{"formula": "PbZn₄S₃Se₂", "sg": "C2/m, #12", "xc": "PET-OMat-S (machine-learned potential)", "lowest Γ-point phonon frequency excluding acoustic modes (imaginary reported as negative) [cm^-1]": -77.79}
{"formula": "KFeO₆Cl", "sg": "P312, #149", "xc": "PBE0", "lowest Γ-point phonon frequency excluding acoustic modes (imaginary reported as negative) [cm^-1]": 101.2}
{"formula": "V₂Ni", "sg": "Fmmm, #69", "case": "+2% (010) biaxial strain, out-of-plane dimension fixed", "xc": "DFT (PBEsol)", "lowest Γ-point phonon frequency excluding acoustic modes (imaginary reported as negative) [cm^-1]": 135.3}
{"formula": "TaW₄", "sg": "R3̄m, #166", "xc": "DFT (PBEsol)", "lowest Γ-point phonon frequency excluding acoustic modes (imaginary reported as negative) [cm^-1]": 165.5}